Ru₂P₂SeS (P2₁) by hybrid DFT (HSE06) -> total energy with respect to the P-1 configuration with 36% unlike-atom pairs 3.098 meV per atom